DFT results

Q: What does PBEsol give for Ta6InSn [Pm-3]?
A: The formation energy per atom is 0.02 eV/atom.

Q: What does rMS-RPBEl give for Fe3NiSi4 [No. 146] (remark: doubtful: it includes the strain energy of another functional's geometry)?
A: The formation energy per atom is -0.49 eV/atom.